First-principles data

We ran r2SCAN on Ta2AlC in R-3m and found that its ρ0λ within the basal plane is 8.866 10⁻¹⁶ Ω m² and its c-axis resistivity scaling figure of merit (ρ0λ) is 9.754 10⁻¹⁶ Ω m².
We ran PET-OMat-S+D3(BJ) (machine-learned potential) on Mg2Sc2S2Se3 in P-3m1, No. 164 and found that its average volume per atom is 24 Å³ per atom.